DFT results

compound	symmetry	method	remark	ω$_{max}$(Γ) [cm⁻¹]
rhombohedral LaY$_{4}$Al$_{2}$	R-3m	PET-OMat-S (machine-learned potential)	without LO-TO splitting	240
Ag8Cu	P-31m	PBEsol	without LO-TO splitting	175
orthorhombic ordered Mg$_{0.4}$Cd$_{0.2}$Zn$_{0.4}$Se	Imm2	MACE-MPA-0 (machine-learned potential)	without LO-TO splitting	280
TiZn6	R-3m	PBEsol	without LO-TO splitting	262
tetragonal La$_{2}$Rh$_{2}$Au	P4/mbm	PBEsol	without LO-TO splitting	159
tetragonal Hf$_{2}$Ti$_{4}$In$_{2}$C	I4/mmm	PBEsol	without LO-TO splitting	596
ScZrCu4Ga2	P-6m2	PBEsol	without LO-TO splitting	252
monoclinic HgZn$_{2}$Te$_{3}$	Cc	MACE-MPA-0 (machine-learned potential)	without LO-TO splitting	165
tetragonal WCoNi$_{2}$	I4/mmm	PET-OMat-S (machine-learned potential)	without LO-TO splitting	265
orthorhombic Y$_{3}$Zn$_{2}$Al$_{3}$	Cmcm	MACE-MPA-0 (machine-learned potential)	without LO-TO splitting	273
tetragonal Y$_{2}$ZrAs$_{3}$	I4/mmm	PBEsol	without LO-TO splitting	231
monoclinic CuGaSTe	Cc	PBEsol	without LO-TO splitting	329
orthorhombic ordered NbW$_{0.5}$Mo$_{1.5}$	Cmmm	PBEsol	without LO-TO splitting	266
hexagonal TaAu$_{5}$	P-62m	PBEsol	without LO-TO splitting	157
orthorhombic SrAgAl$_{2}$Si	Imm2	PBEsol	without LO-TO splitting	382
K2HgGeSe4	I-42m	PBEsol	without LO-TO splitting	264